Simulation summary

WC gives GaIn2ScO6 (space group P-6m2) (remark: doubtful: it includes the strain energy of another functional's geometry) a formation energy of -2.16 eV/atom.